DFT results

formula; symmetry; theory; result
Hf2Ti4Sn3N3; C2/c, #15; r2SCAN meta-GGA; "states at the Fermi level per eV per atom of its element (Hf 5d) 0.53; states at the Fermi level per eV per atom of its element (Ti 3d) 1.18; states at the Fermi level per eV per atom of its element (Sn 5s) 0.035; states at the Fermi level per eV per atom of its element (Sn 5p) 0.20; states at the Fermi level per eV per atom of its element (N 2p) 0.077"
Ti4PtN2; Cmcm; r2SCAN meta-GGA; "states at the Fermi level per eV per atom of its element (Ti 3d) 0.76; states at the Fermi level per eV per atom of its element (Pt 5d) 0.40; states at the Fermi level per eV per atom of its element (N 2p) 0.067"